{"compound": "ordered ZnGe0.5Si0.5As2", "space_group": "No. 121", "method": "HISS", "hole eff. mass (directional harmonic avg.) [mₑ]": 0.169}
{"compound": "Y3ScS8", "space_group": "No. 1", "method": "DFT (r2SCAN)", "hole eff. mass (directional harmonic avg.) [mₑ]": 0.929, "frequency of the highest optical mode at Γ in the computed cell [1/cm]": 518.5, "mixing energy relative to YS2 and ScS2 in the C2/m structure [meV atom⁻¹]": 10.95}
{"compound": "Fr2CaTe2", "space_group": "No. 72", "method": "DFT (PBEsol)", "hole eff. mass (directional harmonic avg.) [mₑ]": 0.902, "G_VRH [GPa]": 4.24, "VRH Young's modulus [GPa]": 11.58, "Poisson's ratio (Voigt–Reuss–Hill average)": 0.365, "speed of sound (longitudinal, polycrystalline) [km s⁻¹]": 2.003}
{"compound": "KLiMgTe2", "space_group": "No. 156", "method": "WC", "hole eff. mass (directional harmonic avg.) [mₑ]": 0.622}
{"compound": "TiGe2C3", "space_group": "No. 186", "method": "DFT (r2SCAN)", "hole eff. mass (directional harmonic avg.) [mₑ]": 0.533}
{"compound": "ordered Al0.8Ga0.2As", "space_group": "No. 44", "method": "AM05", "hole eff. mass (directional harmonic avg.) [mₑ]": 0.209}
{"compound": "Be4MgSe4Te", "space_group": "No. 44", "method": "DFT (r2SCAN)", "hole eff. mass (directional harmonic avg.) [mₑ]": 0.487}
{"compound": "LuH2Se2Cl", "space_group": "P21/m", "method": "MGGAC", "remark": "doubtful", "hole eff. mass (directional harmonic avg.) [mₑ]": 0.713}
{"compound": "LuTeCl", "space_group": "P4/nmm", "method": "rMS-RPBEl", "hole eff. mass (directional harmonic avg.) [mₑ]": 0.321}
{"compound": "ordered CsK0.25Rb0.75Te", "space_group": "No. 215", "method": "DFT (r2SCAN)", "remark": "doubtful", "hole eff. mass (directional harmonic avg.) [mₑ]": 2.252}
{"compound": "Pb2ZnSSe2", "space_group": "No. 156", "method": "DFT (r2SCAN)", "hole eff. mass (directional harmonic avg.) [mₑ]": 0.920}
{"compound": "Pb3CdSSe3", "space_group": "No. 44", "method": "mTASK", "hole eff. mass (directional harmonic avg.) [mₑ]": 0.255}
{"compound": "Cd2InPN4", "space_group": "Pmn21", "method": "r2SCAN+D4", "hole eff. mass (directional harmonic avg.) [mₑ]": 1.085}
{"compound": "Bi7SbO12", "space_group": "No. 1", "method": "DFT (PBEsol)", "hole eff. mass (directional harmonic avg.) [mₑ]": 0.996, "G_VRH [GPa]": 24.09, "VRH Young's modulus [GPa]": 55.77, "frequency of the highest optical mode at Γ in the computed cell [1/cm]": 611.7, "mixing energy relative to Bi2O3 and Sb2O3 in the Pccn structure [meV atom⁻¹]": -1.99, "Poisson's ratio (Voigt–Reuss–Hill average)": 0.158}
{"compound": "SrSnTe2", "space_group": "R-3m", "method": "DFT-LDA", "hole eff. mass (directional harmonic avg.) [mₑ]": 0.239}
{"compound": "Au3TaSe2Te2", "space_group": "No. 35", "method": "DFT (r2SCAN)", "hole eff. mass (directional harmonic avg.) [mₑ]": 0.346}